{"formula": "amorphous indium gallium oxide with an atomic In:Ga ratio of 1:2", "case": "O atom (bonded to 3 Ga; 3.20 Å from the defect) at interstitial H (charge -1; as a hydroxyl; nearest metals Ga at 2.5 Å, Ga at 2.5 Å, Ga at 2.5 Å, Ga at 2.6 Å and In at 2.8 Å)", "xc": "HSE06 on r²SCAN geometries", "remark": "such values missed their lab check; a learned potential made the glass; metals trap two of the electrons, and in HSE06 such forms are almost never as stable as charge +1; includes a lasting rearrangement of the glass", "¹⁷O quadrupolar coupling constant C_Q [MHz]": 7.26}
{"formula": "cubic diamond (C)", "case": "Ge–H defect pair (Ge(C)–H(i)), charge +1, C1 symmetry, local vibrational mode: the highest of 2, an asymmetric C-H-C stretch", "xc": "RPBE at r²SCAN's lattice", "remark": "rough, as the stretch pulls hard on its neighbours", "harmonic wavenumber for a supercell of 96 lattice sites with single-k-point sampling [cm⁻¹]": 2998}
{"formula": "zincblende BAs", "case": "B-site vanadium", "xc": "r²SCAN", "number of unpaired electrons per defect of charge 0": 2, "number of unpaired electrons per defect of charge -1": 3, "V local moment for q = 0 (PAW sphere) [Bohr magnetons]": 1.66, "V local moment for q = -1 (PAW sphere) [Bohr magnetons]": 1.98}
{"formula": "MgO(100) surface without adsorbates", "case": "one impact of a neutral 50 eV Ar atom, normal incidence, aimed 0.1 Å from the highest atom (O), path passing 0.09 Å from O at the top and 0.10 Å from Mg 2.1 Å below the top, slab at 0 K", "xc": "PBEsol molecular dynamics", "remark": "not checked against measurements; one trajectory, not a mean", "KE of reflected Ar [eV]": 5.82, "E_out/E_in for reflected Ar [%]": 11.6}
{"formula": "amorphous In-Ga-Zn oxide (In:Ga:Zn = 2:1:2)", "case": "O atom (neighbours Zn at 2.01 Å (which has 4 O), In at 2.07 Å (4 O), In at 2.23 Å (6 O), In at 2.30 Å (6 O); 3.77 Å from the defect) at an O vacancy holding one H (charge -1; as H on metal; the missing O was bonded to 2 In and 1 Ga; nearest metals Ga at 1.6 Å, In at 1.6 Å, In at 2.8 Å, Ga at 3.2 Å and Zn at 3.5 Å)", "xc": "r²SCAN ΔSCF", "remark": "not checked against measurements; a learned potential made the glass; it may ionize in a larger cell; metals trap two of the electrons, and in HSE06 such forms are almost never as stable as charge +1; without the cell's charged background, about 0.2 eV higher per unit of positive charge", "O 1s core-level shift (CLS) from the mean O binding energy in the pristine film [eV]": 0.32}
{"formula": "cation-anion co-doped m-ZrO2 (P21/c), Y on 6.25% of cation sites, Cl on 3.12% of anion sites", "case": "fully relaxed, single Zr30Y2O62Cl2 SQS", "xc": "HSE06 on r²SCAN+rVV10 geometries", "remark": "not checked against measurements", "ΔE vs. Pca2_1 [meV per formula unit]": -62.4}
{"formula": "monoclinic HfO2", "sg": "P2_1/c", "case": "Sn–Ta defect pair (SnHf–TaHf), μ_tot(q = -2) = 1 μB, μ_tot(q = -3) = 2 μB", "xc": "DD-r²SCAN", "remark": "the pair isn't bound at some charges; such barriers missed their lab check, and real ones can be far lower", "classical e⁻ capture barrier (CCD curve crossing, q_initial = -2) [eV]": 0.02, "E_b (Marcus), electron capture, q = -2 [eV]": 0.02}
{"formula": "aqueous-phase hydrolysis of the Ge-Si linkage by H3O⁺ in the GeH(SiH3)(OH)-SiH3 cluster representing SiGe", "case": "direct reaction in 1 M etchant without forming an adduct, 3 extra explicit solvent waters", "xc": "PBE0-D3(BJ)/SMD//B3LYP-D4", "remark": "this method missed its lab check; probably too high, as the hydronium must stay beside the bond", "free energy of the pre-reaction complex with respect to the isolated reactants at 25 °C [kJ/mol]": 16.8, "G_rel of the product complex (25 °C, reference: infinitely separated reactants) [kJ/mol]": 18.1}